First-principles data

r2SCAN predicts that PbHg2SSe2 (space group P3m1) (remark: doubtful) has a formation energy of -0.28 eV per atom.

RPA@r2SCAN predicts that CsBaP (space group F4̄3m, cubic) has a formation energy of -0.68 eV per atom.

vdW-DF-cx gives Rh₄NiCu (space group P3m1, trigonal) a magnetic moment of 0.26 μB per atom.

PET-OMat-S (machine-learned potential) gives MnIr5 (space group Cmmm) (remark: without LO-TO splitting) a highest zone-center phonon of 223 cm⁻¹.

r2SCAN predicts that Ti9Al3C2N (space group P-3m1) (-1.2% biaxial strain in the (10-10) plane) has a density of states within about 0.4 eV of the Fermi level of 0.742 states/eV per atom, an energy relative to the unstrained cell of 3.834 meV/atom and a mean in-plane stress, positive in tension of -3.558 GPa.

HSE06+D3(BJ) predicts that InGa5Te3Se3 (space group Cm) (at 1.5 GPa) has a calculated band gap of 1.55 eV.

HISS gives Nb6Cr5Ni (space group Immm) a volume of 14.5 Å³ per atom.

r2SCAN gives Fe₃Co₃Ni (space group I4mm, tetragonal) a lattice constant a of 2.484 Å, a lattice constant c of 25.50 Å, a density of 8.509 g/cm³, a mean distance to the nearest neighbour of 2.473 Å, a shortest distance from Fe to its first shell of neighbours of 2.484 Å and a longest distance from Fe to its first shell of neighbours of 2.638 Å.